Computed values

1. monoclinic ZrO2 [P21/c], Hf on Zr's site next to Mg on Zr's site, charge -1, spin 1/2, about C1 symmetry, nucleus: Zr with 7 O at 2.03 to 2.25 Å, 2.2 Å from the atom with the most spin: hybrid DFT (HSE06) (remark: this charge is never the stable one; the isotropic part is numerically unsure by about 3 MHz; the isotropic part lacks core polarization) isotropic ⁹¹Zr HFCC 11.3 MHz
2. HfZrO4 [Pc], Sr on Hf's site next to W on Hf's site, polar orthorhombic phase, Hf and Zr in alternate (001) planes, charge +1, spin 1/2, about C1 symmetry, nucleus: Zr with 7 O at 2.03 to 2.29 Å, 4.02 Å from the atom with the most spin: r2SCAN on HSE06 geometries (remark: this charge is never the stable one; the isotropic part is numerically unsure by about 3 MHz; the isotropic part lacks core polarization; in a test radical the isotropic part was over 25% off the all-electron value) isotropic ⁹¹Zr HFCC -14.3 MHz
3. monoclinic HfO2 [#14], Zr_Hf-Ti_Hf associate, charge -2, spin 1, about C1 symmetry, nucleus: Zr with 7 O at 1.96 to 2.31 Å, part of the defect, 3.91 Å from the atom with the most spin: PBEsol on HSE06 geometries (remark: hardly checked against measurements for such a metal; the isotropic part is numerically unsure by about 3 MHz; the isotropic part lacks core polarization) isotropic ⁹¹Zr HFCC 3.10 MHz